Task: estimate the r²SCAN result for orthorhombic Bi16Mg7ScO48(010) in #69.
Answer: surface energy γ 1.00 J m-2

Task: estimate the r²SCAN result for orthorhombic Y2Ni2In(111) in #65 (no spin).
Answer: surface energy γ 1.23 J m-2

Q: What does r²SCAN give for the (101) surface of TiMoGe in Pnma?
A: The surface energy γ is 2.08 J m-2.

Task: estimate the r2SCAN+rVV10 result for cubic ScB12(211).
Answer: surface energy γ 3.23 J m-2

Q: What does r²SCAN give for cubic Hf2Ni3Al5(100) in #225 (no spin)?
A: The surface energy γ is 1.59 J m-2.

Task: estimate the r²SCAN result for tetragonal Cu2BeSiTe4(101) in #82.
Answer: surface energy γ 0.43 J m-2

Task: estimate the r2SCAN+rVV10 result for perovskite-type EuRh3B(310).
Answer: surface energy γ 2.33 J m-2

Q: What does r²SCAN give for tetragonal Ti3Os2(001) in #123?
A: The surface energy γ is 1.89 J m-2.

Q: What does r2SCAN+U give for orthorhombic YMoO3(001) in #62?
A: The surface energy γ is 1.70 J m-2.

Task: estimate the r²SCAN result for rhombohedral YZrCo7(01-18) in #166.
Answer: surface energy γ 2.20 J m-2

Task: estimate the r²SCAN result for monoclinic CeCoGa(31-1) in #12 (no spin).
Answer: surface energy γ 1.17 J m-2

Task: estimate the r²SCAN result for the (10-1) surface of Bi3AsSe3 in P21/m.
Answer: surface energy γ 0.16 J m-2